First-principles data

According to r²SCAN ΔSCF on r²SCAN+rVV10 geometries, a surface C atom (bonded to 3 H, and to Xe of the adsorbate; 2.0 Å above the adsorbate-free surface's top heavy atom) beside reacted XeF2 (split into CH3FXe (with CH3 from the slab, with no bond to the surface) and F (on Si)) on (101) face of alpha-cristobalite (SiO2) bearing 4.9 silicon-bonded CH3 groups per square nanometer (adsorption density 0.61 nm⁻²) (remark: its lab check passed, but had no case like this; other products may be lower) has a core-level C 1s binding energy (from the vacuum level of the adsorbate-free surface, calibrated to one measured line) of 290.43 eV.